compound; space group; system; method; remark; result; observed
pyrite-type HAlO₂; -; -; PBEsol; -; "unit-cell parameter a 4.770 Å; ρ_calc 3.671 g/cm³; average nearest-neighbor distance 1.380 Å; minimum nearest-neighbour distance 1.188 Å"; HAlO2 (diaspore, Pnma): density 3.44 g/cm³ (single crystal)
trigonal Zr₂ScCN₂; P3m1, no. 156; point defect Nb(Zr) (next to 3 C and 3 N), doped with 25% niobium; PBEsol; -; average DOS within approximately ±0.4 eV of the Fermi level 0.245 states/eV per atom; -
hexagonal WPI; P6₃mc, no. 186; -; r2SCAN+rVV10; -; average DOS within approximately ±0.2 eV of the Fermi level 0.244 states/eV per atom; -
orthorhombic FeMnPBr; Pmm2, no. 25; sheet, 3 monolayers; rVV10; -; "average nearest-neighbor distance 2.343 Å; distance between the outermost atomic planes 14.99 Å; average interlayer spacing 5.869 Å"; -
PtAu2Cu9; P-3m1; (0001) surface, 6.4 Å film; PBEsol; -; surface energy per unit area 1.51 J m⁻²; -
monoclinic SnGe₂SeTe₂(010) surface; Cm, no. 8; slab thickness = 8.3 Å; PBEsol; -; surface energy per unit area 0.30 J m⁻²; -
trigonal HgCdSTe; P3m1, no. 156; point defect Cl(S) (next to 1 Cd and 3 Hg), 1 out of 8; PBEsol; -; "unit-cell parameter a 4.420 Å; unit-cell edge length c 14.26 Å; doped-site bond distance d_avg, averaged over the 4 nearest neighbours 2.902 Å; lattice volume change on a per-atom basis 1.939 %"; -
3R-molybdenum(IV) selenide; -; sheet, 1 layer thick; optB88-vdW; -; energy of cleavage 0.42 J m⁻²; -
tetragonal TiLaKO₄(100) surface; P4/nmm, no. 129; slab thickness = 5.7 Å; PBEsol; -; valence band maximum below the vacuum level 4.29 eV; -
HgIrO3; Cmcm; -; LDA; doubtful; average DOS within approximately ±0.4 eV of the Fermi level 0.626 states/eV per atom; -
TiSn3S8; R-3m; Sb substituting for Sn, 1 in 12; PBE; -; "unit-cell parameter a 7.477 Å; unit-cell edge length c 17.61 Å; doped-site bond distance d_avg, averaged over the 6 nearest neighbours 2.613 Å; lattice volume change on a per-atom basis 0.229 %"; -
Ge₃Si₃P₄As₂; -; point defect Sn(As) (next to 2 Ge and 1 Si) in a sheet, 1 out of 6; PET-OMat-S (machine-learned potential); -; substitution energy 1.07 eV; -
orthorhombic In₃PAs₂(010) surface; Imm2, no. 44; slab thickness = 6.3 Å; WC; doubtful: it includes the strain energy of another functional's geometry; surface energy per unit area 0.56 J m⁻²; -
Zr2CN; R-3m; -; LDA; -; "average DOS within approximately ±0.2 eV of the Fermi level 0.253 states/eV per atom; average electron speed at the Fermi level 8.129 10⁵ m/s"; -
rhombohedral TaSiC₂; R3m, no. 160; point defect N(C) (next to 3 Si and 1 Ta), 1 out of 14; PBEsol; -; average DOS within approximately ±0.4 eV of the Fermi level 0.357 states/eV per atom; -
ZrWC; P3m1; (11-20) surface, 6.3 Å film; PBE; -; "average nearest-neighbor distance 2.105 Å; film thickness measured between the outermost atomic centers 4.920 Å; minimum nearest-neighbour distance 1.993 Å"; -